Simulation summary

At the r²SCAN level, Nb5Si3 (No. 140) shows a states at the Fermi level per eV per atom of its element (Nb 4d) of 0.61 and a states at the Fermi level per eV per atom of its element (Si 3p) of 0.12.
At the r²SCAN+rVV10 level, Eu-151 Mossbauer data on ScCuEuTe3 (No. 63) shows an isomer shift against EuF3 (Eu) of -12.8 mm/s, a quadrupole coupling (Eu) of -5.79 mm/s, a field gradient Vzz (Eu) of -4.61 ×10²¹ V/m² and a field gradient's asymmetry (Eu) of 0.20.
At the r²SCAN level, SnGa9Y2 (No. 123) shows a resistivity times mean free path along worst axis of 12.1 ×10⁻¹⁶ Ω m².
According to r²SCAN, Sc2SbS (R3m) has a permittivity at 633 nm (ε1) of 4.2 and a permittivity at 633 nm (ε2) of 15.
At the r²SCAN level, SrBiO3 (R-3c) shows a plasma frequency of 3.35 eV, a rms Fermi velocity of 6.17 ×10⁵ m/s, a resistivity times mean free path of 28.9 ×10⁻¹⁶ Ω m², a lowest plasma frequency of 3.29 eV, a highest plasma frequency of 3.37 eV and a resistivity times mean free path along best axis of 28.5 ×10⁻¹⁶ Ω m².
According to r²SCAN, Cu2P3O10 (No. 11) has a plasma frequency of 0.34 eV, a rms Fermi velocity of 0.74 ×10⁵ m/s, a resistivity times mean free path of 328 ×10⁻¹⁶ Ω m², a lowest plasma frequency of 0.22 eV, a highest plasma frequency of 0.48 eV and a resistivity times mean free path along best axis of 186 ×10⁻¹⁶ Ω m².
According to r²SCAN+rVV10, SiH4Se (No. 38) has an electron density of states mass of 0.83 m_e, an effective density of conduction states at 300 K of 1.9e+19 per cm³, a distance to the next conduction band of 1.82 eV, a hole mass of 1.2 m_e, a hole density of states mass of 1.4 m_e and an effective density of valence states at 300 K of 4.4e+19 per cm³.
According to r²SCAN+rVV10, CoCeTlS3 (No. 11) has a states at Fermi level with spin-orbit coupling of 1.15 per eV per atom.
At the r²SCAN+U level, Mn2K3O8 (No. 12) shows a magnetic moment of 0.08 μB/atom.
At the r²SCAN level, AlMn4Ta (No. 216) shows a calculated band gap of 0.00 eV.
According to r²SCAN+rVV10, ZnSnBr4 (C2/c) has a formation energy of -0.86 eV/atom.
At the r²SCAN+rVV10 level, GaCa2SrN (No. 123) shows a field gradient Vzz (N) of 0.60 ×10²¹ V/m², a field gradient's asymmetry (N) of 0.68, a quadrupole coupling size (N) of 0.296 MHz and a highest NQR line (N) of 0.272 MHz.